DFT results

LAK on r2SCAN geometries gives 4H-SiC:Tl (P63mc, 1.56% of C sites, [Tl] = 7.6×10²⁰ cm⁻³) (neutral dopants periodically arranged on hexagonal sites (4 Si neighbors, symmetry 3m), undoped lattice constants from r2SCAN, SOC omitted) (remark: not checked against measurements; another form is close in energy, and other methods may prefer it) a magnetic moment per dopant atom of 1 μB, a spin magnetic moment at the Tl site of 0.23 μB and a magnetic moment on the atoms neighboring Tl of 0.17 μB. r2SCAN+rVV10 gives the reaction Zn(C2H5)2(g) → ZnC2H5* + C2H5* (dissociative adsorption; ZnC2H5 goes to the N rest atom and C2H5 to the Ga adatom) at an adatom and the nearest rest atom (bare Ga and bare N) on clean GaN(000-1) surface with gallium adatoms in a (2×2) arrangement (A = 1.05 nm² per surface cell) (remark: not checked against measurements) an energy change on going from the separated reactants to the product of -3.73 eV. ωB97M-V/SMD//B3LYP-D4 predicts that the aqueous cleavage of the Si-O bond of Si(CH3)(OH)2-OSiH3 (a cluster model of a low-k organosilicate) by water (helped by acetic acid) (associative alternative to the lowest reaction path identified, at 1 M etchant with 3 more explicit waters) (remark: this method missed its lab check) has a largest free energy barrier at 25 °C measured from the reactants or any preceding minimum of 97.6 kJ/mol. r2SCAN+rVV10 gives hexafluoroacetylacetone (enol) adsorbed on aminated monoclinic HfO2(001), with 3.8 bridging NH2 and 3.8 bridging OH per nm² (intact molecule, surface coverage 0.95 nm^-2) (remark: the surface is metastable, as it has a lower form; at best metastable, as a reacted form is lower in r2SCAN+rVV10; a bond of the surface opens) a length of the shortest adsorbate-to-surface O-Hf bond of 2.16 Å, a length of the shortest adsorbate-to-surface C-N bond of 1.50 Å, a largest-magnitude change in C-O bond length on adsorption (signed) of 0.150 Å, a largest change in carbon-carbon bond length on adsorption of 0.079 Å and a largest-magnitude change in C-F bond length on adsorption (signed) of 0.032 Å. optB88-vdW//rev-vdW-DF2 predicts that N2H4 on F/Rh(111) at an F precoverage of 9.9 atoms/nm² (in-plane cell area 1.01 nm²) (remark: the same calculation in rev-vdW-DF2 missed its lab check on clean surfaces) has an adsorption energy E_ads (negative = bound) of -3.68 eV and a change in adsorption energy relative to the clean surface (positive = weaker binding) of -2.16 eV. harmonic transition-state theory on rev-vdW-DF2 gives the elementary step Nb(CH3)3Cl2* → Nb(CH3)2Cl2* + CH3* over the Si termination of NbSi2(10-12) in the presence of preadsorbed hydrogen (9.8 atoms/nm²) (in-plane cell area 1.53 nm²) (remark: this method missed its lab check on clean surfaces' barriers; the layer rearranges into a higher form than its reference, and a lower one may exist; may be too fast, as any rise to the separated fragments isn't counted) a log10 of the forward rate constant in s⁻¹ at 200 °C of 11.4, a log10 of the forward rate constant in s⁻¹ at 300 °C of 11.7, a log10 of the forward rate constant in s⁻¹ at 400 °C of 12.0 and a log10(sr) at 300 °C, with sr the reactive sticking coefficient without blocking by the layer of -1.1. r2SCAN predicts that a V_Ge center in the near-interface region of SiO2-on-Si0.5Ge0.5(001) with Si0.5Ge0.5 strained in plane to Si (4.9 Å deep in Si0.5Ge0.5 from interface 1, site coordinated by 2 Ge and 2 Si) (remark: one site in one model; the defect moves or rebonds away from this site; its rebonding leaves an atom further out short of a bond; not converged with the cell's size; the same calculation in HSE06 missed its lab check) has a -1/-2 trap level above the Si0.5Ge0.5 valence band edge of 0.07 eV. r2SCAN+rVV10 predicts that the reaction P-O + HCl → P-Cl + H-O of one molecule with one P-O bond in borophosphosilicate glass with three B and two P to 14 Si (modelled as Si28B6P4O75) (at one 1.56 Å bond picked as typical, with the attacked P bonded to 4 O, and the leaving O to 1 P and 1 Si at an angle of 147° to the bond) (remark: this method missed its lab check on reaction energies; the glass is a bond-switching model) has an energy change on reaction, starting from the free gas and the gas-free glass (negative when favoured) of 0.41 eV.